Computed values

Q: What does MACE-MPA-0 (machine-learned potential) give for MgAl$_2$Se$_4$ (space group No. 121)?
A: The energy relative to the ordered I-4 structure is 16.71 meV per atom.

Q: What does PET-OMat-S (machine-learned potential) give for Ni2GeSi (space group P4/nmm) (+1.5% biaxial strain in the (001) plane)?
A: The ΔE vs. the undeformed cell is 3.885 meV per atom and the average of the two in-plane principal stresses (tension taken as positive) is 3.287 GPa.

Q: What does SevenNet-l3i5 (machine-learned potential) give for AuLi$_4$ (space group No. 87)?
A: The compression modulus is 26 GPa.

Task: estimate the MACE-MPA-0 (machine-learned potential) result for BaSr$_2$Cd$_3$O$_6$ (space group No. 5) (remark: without LO-TO splitting).
Answer: highest optical phonon frequency at Γ 499 1/cm

Q: What does GGA-PBEsol give for Mg2Pt4AlGa3 (space group Pmm2)?
A: The volume is 16.6 A^3/atom.

Task: estimate the GGA-PBEsol result for ordered In$_{0.5}$Ga$_{0.25}$Al$_{0.25}$Sb$_{0.5}$As$_{0.5}$ (space group No. 8) (+0.8% strain applied along the [001] axis).
Answer: volume 28.5 A^3/atom

Q: What does optB88-vdW give for PdAu$_2$Sn$_4$ (space group No. 166) (remark: doubtful: it includes the strain energy of another functional's geometry)?
A: The formation energy from the elements is -0.21 eV per atom.

Q: What does MGGAC give for AcFeO$_6$Cl (space group No. 149) (remark: doubtful: the average over energy may be far from the value at the Fermi level itself, and can even change the other way)?
A: The mean density of states in a window of roughly ±0.2 eV centred on E$_F$ is 0.217 states/eV per atom.

Q: What does MVS give for Fe$_3$B (space group No. 121) (-3.6% biaxial (100) strain at constant perpendicular cell length)?
A: The total magnetic moment per atom is 1.67 μB per atom.

Task: estimate the r²SCAN result for V$_2$MoSn (space group No. 40) ((010) in-plane biaxial strain of -0.75%).
Answer: ΔE vs. the undeformed cell 1.774 meV per atom and average of the two in-plane principal stresses (tension taken as positive) -2.330 GPa

Q: What does GGA-PBEsol give for CdIrF$_6$ (space group No. 148)?
A: The formation energy from the elements is -1.71 eV per atom.

Q: What does HSE give for Al$_4$W$_2$Mo$_3$ (space group No. 164)?
A: The mean density of states in a window of roughly ±0.2 eV centred on E$_F$ is 0.569 states/eV per atom.

Task: estimate the HSE12s result for Pt$_4$Au$_3$ (space group No. 146).
Answer: mean density of states in a window of roughly ±0.2 eV centred on E$_F$ 0.445 states/eV per atom

Task: estimate the GGA-PBEsol result for ZrNbSi2P2 (space group P4mm).
Answer: elastic stiffness coefficient c$_{33}$ 344.9 GPa, elastic stiffness coefficient c$_{44}$ 42.77 GPa, Voigt-Reuss-Hill Poisson ratio ν$_{VRH}$ 0.280, polycrystalline longitudinal elastic wave velocity v$_l$ 7.122 km s⁻¹, polycrystalline transverse sound velocity 3.935 km s⁻¹ and elastic-constant Debye temperature T$_D$ 521.1 K

Q: What does PET-OMAD-S (machine-learned potential) give for ordered In$_{0.5}$Ga$_{0.5}$Al$_2$BiSb$_2$ (space group No. 8)?
A: The volume is 30.8 A^3/atom.

Q: What does rev-vdW-DF2 give for Ga2SeS (space group R3m)?
A: The computed VBM–CBM gap is 1.03 eV.

Q: What does MS2 give for Ag3GeS4 (space group Pmn21) (+2% uniaxial strain along [001])?
A: The mean density of states in a window of roughly ±0.4 eV centred on E$_F$ is 0.588 states/eV per atom.

Task: estimate the GGA-PBEsol result for Au2InGaTe4 (space group I-42m).
Answer: mean density of states in a window of roughly ±0.2 eV centred on E$_F$ 0.083 states/eV per atom

Q: What does PBEsol+SOC give for IrCo$_2$NiAl$_4$ (space group No. 166)?
A: The computed VBM–CBM gap is 0.00 eV.

Q: What does r²SCAN give for Mg$_2$P$_2$O$_7$ (space group No. 14)?
A: The mean Mg-site bond distance (CN = 6) is 2.105 angstrom.

Task: estimate the GGA-PBEsol result for Ta2NiPt (space group Pmm2) (at 2 GPa).
Answer: volume 14.9 A^3/atom

Q: What does r²SCAN give for LaYO$_3$ (space group No. 148) (+1.5% biaxial (11-20) strain at constant perpendicular cell length)?
A: The ΔE vs. the undeformed cell is 5.923 meV per atom and the average of the two in-plane principal stresses (tension taken as positive) is 3.835 GPa.

Q: What does GGA-PBEsol give for CrFe$_2$Pd (space group No. 225) (remark: not the ground state; doubtful)?
A: The calculated density is 9.206 g/cm^3, the nearest-neighbor distance averaged over all atoms is 2.510 angstrom, the lattice parameter a is 5.798 angstrom and the mean Fe-site bond distance (CN = 8) is 2.510 angstrom.

Q: What does r²SCAN give for Ga$_6$BP$_6$Sb (space group No. 160)?
A: The computed VBM–CBM gap is 0.00 eV.